Computed values

* Li2VAlO4 [Pmmn, orthorhombic], (1 0 0) surface plane, d_slab = 6.1 Å: r2SCAN+D3(BJ)-ATM (remark: doubtful: it includes the strain energy of another functional's geometry) surface energy 0.91 J/m2
* B20 PdAl, (0 0 1) surface plane, d_slab = 4.9 Å: GGA-PBEsol (remark: doubtful: it includes the strain energy of another functional's geometry) surface energy 1.64 J/m2
* ordered Sc0.5In0.5N [I4_1/amd, tetragonal], (0 0 1) surface plane, d_slab = 4.5 Å: optB86b-vdW (remark: doubtful: it includes the strain energy of another functional's geometry) surface energy 1.20 J/m2
* MnP-type NiSi [Pnma], (001) surface, 13.8 Å film: SevenNet-l3i5 (machine-learned potential) surface energy 1.68 J/m2
* ordered GaAs0.5P0.5 [Cm, monoclinic], (0 1 0) surface plane, d_slab = 17.6 Å: PBE+D3(BJ) (remark: doubtful: it includes the strain energy of another functional's geometry) surface energy 0.84 J/m2
* TlAs [F-43m, cubic], (1 1 0) surface plane, d_slab = 9.0 Å: MACE-MPA-0 (machine-learned potential) surface energy 0.26 J/m2
* FeNiB [Ima2, orthorhombic], (0 1 0) surface plane, d_slab = 10.0 Å: MACE-MPA-0 (machine-learned potential) surface energy 3.05 J/m2
* MgSnSb2 [R3m, rhombohedral], (11-20) surface plane, d_slab = 6.9 Å: SevenNet-0 (machine-learned potential) surface energy 0.34 J/m2
* RbKBrI [P4/mmm, tetragonal], (1 1 0) surface plane, d_slab = 7.1 Å: PET-OMat-S (machine-learned potential) surface energy 0.08 J/m2
* TiCoSi4 [Amm2, orthorhombic], (0 1 0) surface plane, d_slab = 6.9 Å: GGA-PBEsol surface energy 1.46 J/m2
* Ta2WMo2 [Fmmm, orthorhombic], (0 1 0) surface plane, d_slab = 4.6 Å: EAM (force field) surface energy 2.18 J/m2
* LiRuGa2 [Fm-3m, cubic], (1 1 0) surface plane, d_slab = 6.4 Å: PET-OMAD-S (machine-learned potential) surface energy 1.12 J/m2
* BiAs [R3m, rhombohedral], (11-20) surface plane, d_slab = 8.4 Å: PET-OMat-S (machine-learned potential) surface energy 0.34 J/m2
* TiTaRu2 [Fm-3m, cubic], (1 1 0) surface plane, d_slab = 4.4 Å: SevenNet-l3i5 (machine-learned potential) surface energy 1.86 J/m2
* TiRuSi [Pnma, orthorhombic], (0 0 1) surface plane, d_slab = 14.5 Å: PET-OMat-S (machine-learned potential) surface energy 2.23 J/m2
* Mg2Sn2As3 [R3m, rhombohedral], (11-20) surface plane, d_slab = 8.1 Å: GGA-PBEsol (remark: doubtful: it includes the strain energy of another functional's geometry) surface energy 0.63 J/m2
* MgCd3Se2Te2 [P3m1, trigonal], (11-20) surface plane, d_slab = 6.8 Å: GGA-PBEsol (remark: doubtful: it includes the strain energy of another functional's geometry) surface energy 0.37 J/m2
* beta-Si3N4, (0001) surface plane, d_slab = 4.4 Å: PET-MAD-S 1.6 (machine-learned potential) surface energy 3.12 J/m2 [expt.: Si3N4 (phase not stated): mean surface energy = 1.8 J/m² (clean powder surface)]
* ordered Mg0.5Zn0.5O [P3m1, trigonal], (11-20) surface plane, d_slab = 4.9 Å: MACE-MPA-0 (machine-learned potential) surface energy 1.17 J/m2
* zinc-blende GaN [F-43m, cubic], (1 1 0) surface plane, d_slab = 9.7 Å: GGA-PBE surface energy 1.71 J/m2
* TiVMnFe [P4mm, tetragonal], (1 1 0) surface plane, d_slab = 8.1 Å: SevenNet-l3i5 (machine-learned potential) surface energy 2.23 J/m2
* C49-TiSi2, (0 0 1) surface plane, d_slab = 8.8 Å: PET-OMat-S (machine-learned potential) surface energy 1.65 J/m2
* Ti3CN2 [C2/m, monoclinic], (1 0 0) surface plane, d_slab = 9.0 Å: DFT-LDA (remark: doubtful: it includes the strain energy of another functional's geometry) surface energy 3.81 J/m2
* orthorhombic MoGe2, (0 0 1) surface plane, d_slab = 12.8 Å: rev-vdW-DF2 (remark: doubtful: it includes the strain energy of another functional's geometry) surface energy 2.41 J/m2
* CeB6 [Pm-3m], (111) surface, 4.7 Å film: PET-OMat-S (machine-learned potential) surface energy 1.58 J/m2
* RbO [Immm, orthorhombic], (1 0 0) surface plane, d_slab = 4.2 Å: TPSS (remark: doubtful: it includes the strain energy of another functional's geometry) surface energy 0.30 J/m2
* ordered Hf0.5Zr0.5O2 [Cmmm, orthorhombic], (0 1 0) surface plane, d_slab = 6.9 Å: MACE-MPA-0 (machine-learned potential) surface energy 0.64 J/m2
* Zn3O2S [Imm2, orthorhombic], (1 0 0) surface plane, d_slab = 5.2 Å: GGA-PBE surface energy 0.58 J/m2
* Fe4Ni3 [C2/m, monoclinic], (1 1 0) surface plane, d_slab = 7.9 Å: RPBE (remark: doubtful: it includes the strain energy of another functional's geometry) surface energy 2.30 J/m2
* monoclinic CoGe [C2/m], (100) surface, 17.1 Å film: MACE-MPA-0 (machine-learned potential) surface energy 1.71 J/m2
* In4NPAs2 [R3m, rhombohedral], (11-20) surface plane, d_slab = 4.1 Å: GGA-PBEsol surface energy 0.38 J/m2
* ferroelectric LiNbO3, (11-20) surface plane, d_slab = 7.6 Å: optB86b-vdW (remark: doubtful: it includes the strain energy of another functional's geometry) surface energy 1.38 J/m2